| Compound | Case | Theory | Remark | Result |
|---|---|---|---|---|
| SiO2(101) (α-cristobalite, 4.9 single silanols/nm²) | band of the Si-O stretch of OH bonded to Si (mixed with the bend of OH bonded to Si; motion of the slab's own bonds; the lower in wavenumber of 2 such; 3 modes per cell) at the reacting site before the step O-HfCl3* + glycol → O-HfCl2(OCH2CH2OH)* + HCl (earlier: HfCl4 binds at O-H and loses Cl as HCl), 1.6 nm² per periodic cell | rev-vdW-DF2 | - | mean bond distance of the stretching bonds 1.643 Å |
| hydroxylated monoclinic HfO2(-111) slab carrying 2.3 bridging and 2.3 terminal OH groups per square nanometer | band of the Al-C stretch of CH3 bonded to Al and Hf (mixed with the Al-O stretch of OH bonded to Al and Hf; one mode per cell) at the reacting site after the step O-H* + AlMe3 → O-AlMe2* + CH4, 1.3 nm² per periodic cell | r2SCAN+rVV10 | the product may have lower forms | mean bond distance of the stretching bonds 2.016 Å; Cartesian interatomic force constant along the bond 8.9 eV/Å²; contribution of the assigned motion to the band 42 % |